First-principles data

Compound	Symmetry	Method	Shear modulus [GPa]	E [GPa]
Ge2TeS3	I-4	DFT-r2SCAN	14	35
In3GaSb4	P-43m	r2SCAN+rVV10	25	63
Ir3Pt19Cu2Si12	P-42m	DFT-r2SCAN	74	200
Rb2Zn2ThSeS4	Cmc21	DFT-r2SCAN	15	37
KGaGe	P4/nmm	r2SCAN+rVV10	17	42
PdIn	P6/mmm	DFT-r2SCAN	45	120
Ir3Si7	Im-3m	DFT-r2SCAN	126	315
KWO3F	P-6	DFT-r2SCAN	21	51
CaY2HfSe6	Fdd2	r2SCAN+rVV10	30	73
Zr13Ta3N16	Pm-3m	DFT-r2SCAN	145	370
W2N3 (ditungsten trinitride)	P63/mcm	DFT-r2SCAN	213	512
TaFe4Al2	R-3m	DFT-r2SCAN	92	231